First-principles data

1. amorphous Al2O3 between TaN(001) electrodes, Al atom (bonded to 4 O at 1.75 to 1.85 Å; 3.4 Å into the amorphous Al2O3 from the electrode's outer plane) in a stack: PBEsol ΔSCF on r2SCAN geometries (remark: atoms' shifts narrowly missed their lab check; one small model of the interface; the stack has a lower, rebuilt form; the shift's zero is unsure by a few tenths of an eV; the frozen core made Al's shifts 12% off in test molecules) Al 2p core-electron binding energy shift (ΔCEBE), zeroed at the mean for amorphous Al$_2$O$_3$ lying 3 to 5.5 Å from the metal 0.19 eV, Al 2p ΔBE (initial state only, vs. the a-Al$_2$O$_3$ average taken 3–5.5 Å from the metal) 0.26 eV, total minus initial-state Al 2p core-level shift (both relative to the mean line in amorphous Al$_2$O$_3$ at 3 to 5.5 Å from the metal) -0.07 eV
2. monoclinic gallium sesquioxide, nitrogen atom occupying an oxygen lattice site complexed with the oxygen vacancy, on the O site with 4 Ga neighbours at a mean 2.01 Å and the O site with 3 Ga neighbours at a mean 1.87 Å, net spin 1 μB at charge +2 and 0 μB at charge +1, in a metastable form at charge +1: HSE06 (remark: the host also self-traps holes; such values missed their lab check) luminescence band width at 0 K for capture of a hole by the defect with charge +1 0.54 eV
3. amorphous GaZnO_x (Ga/Zn = 5/1), Ga atom (bonded to 4 O; 3.98 Å from the defect) at an O vacancy (charge 0; the missing O was bonded to 3 Ga; nearest metals Ga at 1.2 Å, Ga at 1.7 Å, Ga at 2.6 Å, Ga at 3.1 Å and Ga at 3.1 Å): r2SCAN (remark: such values missed their lab check; a learned potential made the glass; includes a lasting rearrangement of the glass) ⁷¹Ga quadrupolar coupling constant C_Q 8.3 MHz, η (EFG) 0.61
4. H$_3$O⁺-mediated Ge–Si bond hydrolysis in GeH$_2$(OH)–SiH$_3$ (SiGe cluster model) in aqueous solution, 3 further explicit waters, etchant at 1 mol/L, direct path with no adduct: LC-ωPBE-D3(BJ)/SMD//B3LYP-D4 (remark: this method missed its lab check; the change with temperature is unreliable; probably too high, as the hydronium must stay beside the bond; ωB97M-V's barriers for Ge and SiGe are far above those from measured etch rates) log10 of the pseudo-first-order Eyring rate constant per bond in s⁻¹ at 80 °C and 1 mol/L etchant -19.8, log10 of the pseudo-first-order Eyring rate constant per bond in s⁻¹ at 160 °C and 1 mol/L etchant -15.6